Simulation summary

crystal; symmetry; system; method; remark; result
Ge1 S1 Se1; P3m1, trigonal; -; r2SCAN+rVV10; doubtful; directional harmonic mean hole mass ⟨1/m_h*⟩⁻¹ 0.525 mₑ
O6 Sn1 Sr2 Zr1; Pmm2, orthorhombic; -; PBEsol; doubtful; directional harmonic mean hole mass ⟨1/m_h*⟩⁻¹ 1.356 mₑ
GeSi2O6; C2; +3% biaxial strain in the (001) plane, other dimensions held; PBE; doubtful; directional harmonic mean hole mass ⟨1/m_h*⟩⁻¹ 3.735 mₑ
Cd1 O6 Sn2 Sr1; R3, rhombohedral; -; PBEsol; -; directional harmonic mean hole mass ⟨1/m_h*⟩⁻¹ 2.165 mₑ
Hf3 S1 Se5; R3, rhombohedral; +1% (0001) biaxial strain; rev-vdW-DF2; -; "directional harmonic mean hole mass ⟨1/m_h*⟩⁻¹ 0.497 mₑ; total energy per atom referenced to zero strain 2.005 meV per atom; mean in-plane stress σ_∥ (positive = tensile) 1.361 GPa"
Ba1 Ca1 O12 Sb4; P-31m, trigonal; -; PBE; doubtful; directional harmonic mean hole mass ⟨1/m_h*⟩⁻¹ 4.318 mₑ
C1 Cl2 P2 Sr2; C2/m, monoclinic; -; PW91; -; directional harmonic mean hole mass ⟨1/m_h*⟩⁻¹ 0.872 mₑ
As3 Ca5 H1; P6₃/mcm, hexagonal; -1% (0001) biaxial strain; PBE; -; "directional harmonic mean hole mass ⟨1/m_h*⟩⁻¹ 0.185 mₑ; total energy per atom referenced to zero strain 2.064 meV per atom; mean in-plane stress σ_∥ (positive = tensile) -1.388 GPa"
BaSr2Hf3O9; P4/mmm; -; optB88-vdW; doubtful; directional harmonic mean hole mass ⟨1/m_h*⟩⁻¹ 1.289 mₑ
Al1 As2 Ga4 In1 P4; Cm, monoclinic; +2% (100) biaxial strain, out-of-plane dimension fixed; r2SCAN; -; directional harmonic mean hole mass ⟨1/m_h*⟩⁻¹ 0.213 mₑ
Mo1 S3 Se1 W1; P3m1, trigonal; -; LDA; -; directional harmonic mean hole mass ⟨1/m_h*⟩⁻¹ 0.729 mₑ
Mg3CdZn4O8; Pm; +4.5% shear strain between [001] and [010]; PBE; -; "directional harmonic mean hole mass ⟨1/m_h*⟩⁻¹ 0.727 mₑ; total energy per atom referenced to zero strain 3.133 meV per atom; τ_shear 1.745 GPa"
Li1 Sb1 Se2; Cm, monoclinic; -; PBE; doubtful: the gap is so narrow that the bands may be inverted; directional harmonic mean hole mass ⟨1/m_h*⟩⁻¹ 0.076 mₑ
ordered Ge₀.₅Si₂.₅N₄; Pm, monoclinic; -1.5% (001) biaxial strain; PBEsol; -; "directional harmonic mean hole mass ⟨1/m_h*⟩⁻¹ 1.150 mₑ; total energy per atom referenced to zero strain 6.950 meV per atom; mean in-plane stress σ_∥ (positive = tensile) -6.847 GPa"
Mo1 O6 Sr2 Zn1; Fm-3m, cubic; -3% (110) biaxial strain; LDA (VWN); doubtful; directional harmonic mean hole mass ⟨1/m_h*⟩⁻¹ 0.695 mₑ
ordered Cd₀.₈Hg₀.₂Te; R3m, rhombohedral; -; revPBE; doubtful: the gap is so narrow that the bands may be inverted; directional harmonic mean hole mass ⟨1/m_h*⟩⁻¹ 0.078 mₑ
ordered Hf₀.₇₅Zr₀.₂₅O₂; P-4m2, tetragonal; at 12 gigapascals; PBE; -; directional harmonic mean hole mass ⟨1/m_h*⟩⁻¹ 1.132 mₑ
Al2 O9 Sc3 Y1; P3m1, trigonal; -; r2SCAN; -; directional harmonic mean hole mass ⟨1/m_h*⟩⁻¹ 2.917 mₑ
Cr2 I2 O1 S1; Pmm2, orthorhombic; -; r2SCAN+rVV10; doubtful; directional harmonic mean hole mass ⟨1/m_h*⟩⁻¹ 1.545 mₑ
ordered ZnS₀.₈Se₀.₂; R3m, rhombohedral; -; PBE; -; directional harmonic mean hole mass ⟨1/m_h*⟩⁻¹ 0.390 mₑ
NaCl-type silver chloride; -; +1% (001) biaxial strain; GFN1-xTB (tight binding); -; "directional harmonic mean hole mass ⟨1/m_h*⟩⁻¹ 0.947 mₑ; total energy per atom referenced to zero strain 1.449 meV per atom; mean in-plane stress σ_∥ (positive = tensile) 1.034 GPa"
ScInN2; P3m1; -; PBE; -; directional harmonic mean hole mass ⟨1/m_h*⟩⁻¹ 0.425 mₑ
Ba1 O6 Pb1 Sn2; P4/mmm, tetragonal; -; PBEsol; doubtful; directional harmonic mean hole mass ⟨1/m_h*⟩⁻¹ 1.409 mₑ
Ba1 Ge3 O9 Sn1; P-6c2, hexagonal; at 4 gigapascals; WC; -; directional harmonic mean hole mass ⟨1/m_h*⟩⁻¹ 3.687 mₑ
GeHf5N8; R-3m; -; PBE; -; directional harmonic mean hole mass ⟨1/m_h*⟩⁻¹ 0.625 mₑ
Mg1 O3 Zn2; P6₃mc, hexagonal; -; r2SCAN; -; directional harmonic mean hole mass ⟨1/m_h*⟩⁻¹ 1.060 mₑ
Ca4NSbBr2; I-4m2; at 2 GPa; PBEsol; doubtful; directional harmonic mean hole mass ⟨1/m_h*⟩⁻¹ 0.841 mₑ
Ga1 In3 S2 Se2; R3m, rhombohedral; +3% (0001) biaxial strain; PBE+D3(BJ); -; "directional harmonic mean hole mass ⟨1/m_h*⟩⁻¹ 0.352 mₑ; total energy per atom referenced to zero strain 11.59 meV per atom; mean in-plane stress σ_∥ (positive = tensile) 2.278 GPa"
zinc metastannate (ZnSnO₃); R32, rhombohedral; at 7.5 gigapascals; r2SCAN; -; directional harmonic mean hole mass ⟨1/m_h*⟩⁻¹ 1.650 mₑ
zircon-type LuVO4; I41/amd; +1.5% uniaxial strain along [001]; r2SCAN; -; "directional harmonic mean hole mass ⟨1/m_h*⟩⁻¹ 5.727 mₑ; total energy per atom referenced to zero strain 2.314 meV per atom; uniaxial stress (+ tensile, − compressive) 3.820 GPa"
Al2 N7 Sc5; R-3m, rhombohedral; under uniaxial strain of +2% in the [0001] direction, other dimensions fixed; PBE; -; "directional harmonic mean hole mass ⟨1/m_h*⟩⁻¹ 0.420 mₑ; total energy per atom referenced to zero strain 5.789 meV per atom; uniaxial stress (+ tensile, − compressive) 8.911 GPa"
Cd1 Mg1 O3 Zn1; Cm, monoclinic; -; PBEsol; -; directional harmonic mean hole mass ⟨1/m_h*⟩⁻¹ 0.511 mₑ